Calculated properties

When orthorhombic K2BiAs (space group P2_12_12_1, #19) is calculated with r2SCAN+rVV10, the energy of formation is -0.53 eV per atom.
We ran DFT (PBE) on cubic HoPdBi (space group F-43m, #216) and found that its energy of formation is -0.94 eV per atom.
We ran r2SCAN+rVV10 on Ba3SiO (space group Pm-3m) and found that its energy of formation is -1.41 eV per atom.
We ran DFT (PBE) on tetragonal Mn2Co4InSb (space group P4/mmm, #123) and found that its energy of formation is -0.02 eV per atom.